Ca-Sn co-doped wurtzite AlN with 12.5% Ca and 12.5% Sn on the cation sites, stress-free, one quasi-random Al36Ca6Sn6N48 cell by DFT-LDA → longitudinal sound speed along c at open circuit 8.83 km/s
wurtzite-type AlN with lutetium substituted on 16.7% of the cation sites, (0001) film at +2% biaxial strain, one quasi-random Al40Lu8N48 cell by r²SCAN (remark: not checked against measurements) → longitudinal sound speed along c at open circuit 7.97 km/s
wurtzite-type Al0.67Sc0.33N with gadolinium substituted on 8.33% of the cation sites, stress-free, one quasi-random Al28Sc16Gd4N48 cell by HSE → longitudinal sound speed along c at open circuit 7.96 km/s
Zn-Hf co-doped wurtzite AlN with 8.33% Zn and 8.33% Hf on the cation sites, (0001) film at +3% biaxial strain, one quasi-random Al40Zn4Hf4N48 cell by GGA-PBEsol (remark: not checked against measurements) → longitudinal sound speed along c at open circuit 8.08 km/s
wurtzite-type AlN with indium substituted on 8.33% of the cation sites, (0001) film at +3% biaxial strain, one quasi-random Al44In4N48 cell by DFT-LDA (remark: not checked against measurements) → longitudinal sound speed along c at open circuit 9.46 km/s
wurtzite AlN with Yb on 16.7% of the cation sites, stress-free, one quasi-random Al40Yb8N48 cell by GGA-PBEsol → longitudinal sound speed along c at open circuit 7.95 km/s
wurtzite GaN with Sb on 16.7% of the cation sites, stress-free, one quasi-random Ga40Sb8N48 cell by r²SCAN (remark: not checked against measurements; the gap is narrow, which makes responses unsure) → longitudinal sound speed along c at open circuit 6.96 km/s
wurtzite-type Al0.67Sc0.33N with gallium substituted on 16.7% of the cation sites, (0001) film at -2% biaxial strain, one quasi-random Al24Sc16Ga8N48 cell by GGA-PBEsol (remark: not checked against measurements) → longitudinal sound speed along c at open circuit 8.42 km/s
wurtzite-type Al0.67Sc0.33N with gallium substituted on 16.7% of the cation sites, stress-free, one quasi-random Al24Sc16Ga8N48 cell by r²SCAN → longitudinal sound speed along c at open circuit 8.29 km/s
wurtzite ZnO with Li on 8.33% of the cation sites and Ga on 8.33% of the cation sites, stress-free, one quasi-random Zn40Li4Ga4O48 cell by HSE (remark: not checked against measurements) → longitudinal sound speed along c at open circuit 6.12 km/s
wurtzite-type GaN with boron substituted on 16.7% of the cation sites, (0001) film at +2% biaxial strain, one quasi-random Ga40B8N48 cell by r²SCAN+rVV10 (remark: not checked against measurements) → longitudinal sound speed along c at open circuit 8.47 km/s
Zn-Si co-doped wurtzite AlN with 4.17% Zn and 4.17% Si on the cation sites, stress-free, one quasi-random Al44Zn2Si2N48 cell by r²SCAN+rVV10 → longitudinal sound speed along c at open circuit 11.00 km/s